compound & space group & method & result & experimental value \\
\hline
Au$_3$Mn$_2$Pd$_2$ & C2/m & r²SCAN & bulk modulus B 145 GPa & - \\
Ba$_2$GeO$_4$ & P2$_1$/c & r2SCAN shifted to the HSE06 gap & principal index of refraction at λ = 589 nm with vibration direction 15° from c 1.84; refractive index at 589 nm for light polarized at 43° to a 1.85; refractive index along the b axis at 589 nm 1.88 & Ba2GeO4 (orthorhombic, Pnma): refractive index 1.83 (at 589 nm, least principal value) \\
RbHgUCl6 & P-31c & r2SCAN+rVV10 & magnitude of the Cl quadrupole coupling constant 9.03 MHz; highest zero-field quadrupole resonance frequency of the Cl nuclei 4.62 MHz & - \\
AlCrTa & Imma & r²SCAN & electric field gradient V$_{zz}$ at Ta 4.35 ×10²¹ V/m²; Ta-site field-gradient asymmetry parameter 0.68; magnitude of the Ta quadrupole coupling constant 334 MHz; highest zero-field quadrupole resonance frequency of the Ta nuclei 68.0 MHz; electric field gradient V$_{zz}$ at Cr 1.92 ×10²¹ V/m²; Cr-site field-gradient asymmetry parameter 0.05 & - \\
CeO$_8$Sc$_2$W & Cmmm & r2SCAN shifted to the HSE06 gap & refractive index for 589 nm light polarised parallel to the a-axis 2.32; refractive index along the b axis at 589 nm 2.10; c-axis refractive index at 589 nm 2.28 & - \\
Li$_6$O$_7$Pu$_2$ & P$\bar{1}$ & r2SCAN+U & E$_{form}$ -2.62 eV/atom & - \\
Pd$_2$YZn$_2$ & P2$_1$/m & r²SCAN & reflectivity for light of wavelength 450 nm 41 %; reflectivity for light of wavelength 550 nm 50 %; reflectivity for light of wavelength 633 nm 61 %; reflectivity for light of wavelength 650 nm 63 % & - \\
Zn2AsPO7 & Cm & r²SCAN & number of electrons in occupied 3p states per P atom 1.1; DOS-weighted average of E − E$_{VBM}$ over occupied P 3p states -5.52 eV; number of electrons in occupied 2p states per O atom 5.1; DOS-weighted average of E − E$_{VBM}$ over occupied O 2p states -3.28 eV & - \\
Ga$_2$P$_2$Ti$_5$ & Cmce & r²SCAN & E$_{form}$ -0.86 eV/atom & - \\
Al$_4$CaLaRh$_2$ & Amm2 & r²SCAN & number of electrons in occupied 5d states per La atom 2.2; mean energy of the filled lanthanum 5d states measured from the Fermi level -2.51 eV; number of electrons in occupied 4f states per La atom 0.2; mean energy of the filled lanthanum 4f states measured from the Fermi level -1.73 eV; number of electrons in occupied 4d states per Rh atom 8.5; mean energy of the filled rhodium 4d states measured from the Fermi level -2.79 eV & - \\
CrRuV$_4$ & Cmmm & r²SCAN & number of electrons in occupied 3d states per V atom 3.9; mean energy of the filled vanadium 3d states measured from the Fermi level -1.79 eV; number of electrons in occupied 3d states per Cr atom 5.3; mean energy of the filled chromium 3d states measured from the Fermi level -1.54 eV; number of electrons in occupied 4d states per Ru atom 7.3; mean energy of the filled ruthenium 4d states measured from the Fermi level -3.41 eV & - \\
Sr16Ru15O48 & P-1 & r²SCAN & atomic volume 12.3 Å³/atom & - \\
GaTh$_2$ & I4/mcm & r²SCAN & C$_{11}$ 114 GPa; C$_{12}$ 54.7 GPa; C$_{13}$ 57.2 GPa; C$_{33}$ 92.1 GPa; C$_{44}$ 40.4 GPa; C$_{66}$ 38.0 GPa & - \\
GdHBrCl & P-6m2 & r2SCAN+rVV10 & nearest-neighbour bond length d(Gd–H) 2.21 Å; nearest-neighbour bond length d(Gd–Cl) 2.81 Å; nearest-neighbour bond length d(Gd–Br) 2.93 Å & - \\
AuCuSb & P4/nmm & r²SCAN & calculated band gap E$_g$ 0.00 eV & - \\
CaMg$_2$Zn$_3$ & P6$_3$/mmc & r²SCAN & interband contribution to ε$_2$ at 0.5 eV 98; interband contribution to ε$_2$ at 0.75 eV 81; interband contribution to ε$_2$ at 1 eV 53; interband contribution to ε$_2$ at 1.25 eV 39; interband contribution to ε$_2$ at 1.5 eV 32; interband contribution to ε$_2$ at 2 eV 19 & - \\